Simulation summary

## trigonal Sr3PrMg8(PO4)8 (space group P3)
PBE0 results
remark: 4f moments left out; the magnetic order is undecided
net moment: 0.02 μB/atom

## monoclinic Ba(VO)2(AsO4)2 (space group P21/c)
r2SCAN+U results
bulk modulus: 59 GPa

## wurtzite-stannite copper magnesium tin sulfide
r2SCAN results
electronic permittivity by r2SCAN: 7.55

## tetragonal Ca2BeSi2O7 (space group P-421m), (001) surface
HSE06, as a correction to r2SCAN+rVV10 results
ionisation energy by HSE06: 4.03 eV
electron affinity by HSE06: -2.90 eV

## monoclinic NaNi3O6 (space group C2/m)
r2SCAN results
density: 4.27 g/cm³
energy above competing phases: -11 meV/atom
cohesive energy: 4.39 eV/atom

## monoclinic HgCd2S3 (space group Cc), (010) surface
r2SCAN results
ionization energy: 6.15 eV

## monoclinic CaVSiO5 (space group C2/c)
HSE06 results
volume: 11.2 Å³/atom

## YSc4O (space group Cmcm)
r2SCAN results
density: 3.75 g/cm³
energy above competing phases: 134 meV/atom
cohesive energy: 4.79 eV/atom
states at Fermi level: 0.89 per eV per atom

## hexagonal TmMn6Ga2Sn4 (space group P6/mmm)
RPBE results
remark: on (0001)
double layer's capacitance in RPBE: 16.1 μF/cm²
potential of zero charge in RPBE: -0.30 V

## TaV3C (space group Pnma)
PBEsol results
density: 9.65 g/cm³
energy above competing phases: 32 meV/atom
states at Fermi level: 0.54 per eV per atom

## orthorhombic MgCd3S4 (space group Pmn21)
r2SCAN results
energy of formation: -1.02 eV/atom

## hexagonal Bi3OTe3 (space group P63/m), (10-10) surface
r2SCAN+rVV10 results
surface energy: 0.41 J/m2

## La3AuO (space group Pnma), (021) surface
r2SCAN results
work function: 2.85 eV

## GeVTe6 (space group C2/m)
r2SCAN results
largest atomic moment: 1.45 μB
magnetisation: 0.00 T
lead of parallel spins over the best other order: -4 meV per magnetic atom

## monoclinic Zr3AsTe3 (space group P21/m)
r2SCAN+rVV10 results
elongation of the equilibrium shape: 1.44
flatness of the equilibrium shape: 1.17
share of the equilibrium shape on its main form of face: 40 %
mean surface energy of the equilibrium shape: 0.52 J/m²
formation energy of a 5 nm particle: -1.021 eV per atom
sphericity of the equilibrium shape: 0.83

## tetragonal CdZnS2 (space group P-4m2)
r2SCAN+rVV10 results
bulk modulus: 71 GPa